strontium pyroniobate [Cmc2_1]
functional: r2SCAN meta-GGA
calculated smallest valence-to-conduction band separation at the same k-point: 3.39 eV
experiment: band gap 3.9 eV (layered perovskite)

rock-salt LuTe [Fm-3m]
functional: r2SCAN meta-GGA
G: 21 GPa
Young's modulus E: 59 GPa

sodium magnesium hydride [Pnma], wavelength: 193, thickness: 2000, diameter: 80, bias: 5, gap: HSE06, bands: semilocal
functional: AMSET (on r2SCAN's bands)
photodiode electron mobility μn: 74.8 cm² V⁻¹ s⁻¹
hole mobility in the photodiode: 28.3 cm² V⁻¹ s⁻¹

GdCuO2 [R-3m], temperature: 300, grain: 50
functional: Boltzmann equation in r2SCAN+U
r2SCAN+U BTE mode-averaged phonon linewidth normalized by frequency at room temperature: 2.10 %
proportion of κ_lat due to intermode phonon tunnelling at room temperature (Boltzmann transport, r²SCAN+U): 0.64 %